α-NiS in P6_3/mmc by DFT (r2SCAN) => density of states within about 0.2 eV of the Fermi energy 0.637 states/eV per atom
ordered Ge0.25Si0.75 in R3m, under biaxial strain of +1.2% in the (0001) plane by MACE-MPA-0 (machine-learned potential) => cell volume per atom 21 Å³ per atom
VTe2, two-dimensional (2D) nanosheet, lattice parameters set to CrTe2 values by DFT (PBEsol) => workfunction 4.7 eV
Ti3Nb in Imm2, under biaxial strain of -1% in the (100) plane by PET-OMAD-S (machine-learned potential) => cell volume per atom 17 Å³ per atom
LiInOTe in Pmm2, -1.5% biaxial strain in the (001) plane by DFT (r2SCAN) (remark: doubtful: it relaxed to a cell whose proportions differ from the given one's by over 8%) => cell volume per atom 21 Å³ per atom
ScGaGeO in R-3m by DFT (PBEsol) => enthalpy of formation -1.3 eV per atom
InB2N3 in Amm2 by rev-vdW-DF2 => cell volume per atom 11 Å³ per atom
Sn2PO4Cl in Ama2, under biaxial strain of +0.8% in the (001) plane by DFT (PBEsol) => harmonic mean of the directional hole effective masses 0.675 m_0, strain energy 0.359 meV atom⁻¹, mean biaxial stress (tension positive) 0.657 GPa
Sb4Se3Te3 in Pm, -3% uniaxial strain along [100] by PBE+D3(BJ) => cell parameter a 11.31 Å, b-axis lattice constant 4.132 Å, lattice constant c 12.45 Å, volumetric mass density 6.314 g/cm^3, average nearest-neighbor distance 2.781 Å, min. Sb–1NN distance 2.638 Å
NbTiCSi in P4/mmm by MACE-MPA-0 (machine-learned potential) => G_Hill 73.98 GPa, E_VRH 196.5 GPa, second-order elastic constant C11 296.2 GPa, second-order elastic constant C12 237.4 GPa, second-order elastic constant C13 80.15 GPa, second-order elastic constant C33 339.9 GPa
Al2O3 in R3m, under uniaxial strain of +2.4% in the [0001] direction by HSE06@PBE => computed smallest direct gap 5.676 eV [measured: unstrained Al2O3 (α (corundum), R-3c): band gap 9.0 eV (approximate value)]
NbMo5IrPt in Pmm2 by revPBE => density of states within about 0.2 eV of the Fermi energy 1.206 states/eV per atom